Computed values

When orthorhombic In<sub>2</sub>GaP<sub>2</sub>As in Imm2 is calculated with PBE+D2 (remark: doubtful: it includes the strain energy of another functional's geometry), the enthalpy of formation is -0.12 eV/atom.
When tetragonal Y<sub>2</sub>PtAuZn<sub>2</sub> in P4mm (1 + 1 superlattice) is calculated with GGA-PBEsol (remark: doubtful: the k-mesh, or the interpolation on it, may be too coarse), the length of lattice vector a is 3.536 Å and the c is 9.151 Å.
We ran PET-MAD-S 1.6 (machine-learned potential) on trigonal NbWAl<sub>10</sub> in P321 (2 + 2 superlattice) and found that its enthalpy of formation is -0.21 eV/atom.
We ran HSE on a two-dimensional (2D) nanosheet of MoSe<sub>2</sub> (two layers, parallel, Se over Se) and found that its valence band maximum below the vacuum level is 5.71 eV.
When tetragonal BaSrZrSnO<sub>6</sub> in P4mm (1 + 1 superlattice) is calculated with GGA-PBEsol, the enthalpy of formation is -2.87 eV/atom.
When monoclinic W<sub>4</sub>SeTe<sub>7</sub> in Pm is calculated with HSE06@PBE, the theoretical band gap E<sub>g</sub> is 1.16 eV.
When a two-dimensional (2D) nanosheet of Cd<sub>2</sub>AsI (two layers, turned 180°, I over As) is calculated with rSCAN, the valence band maximum below the vacuum level is 4.40 eV.
When otavite (CdCO<sub>3</sub>) in R-3c is calculated with GGA-PBE, the conduction-band effective mass is 0.59 m_0.